Simulation summary

Q: What does r2SCAN give for LiNiSn (F$\bar{4}$3m)?
A: The energy of formation is -0.13 eV/atom.

Q: What does r2SCAN give for Cu3Co2O8 (R3m)?
A: The energy of formation is -0.76 eV/atom.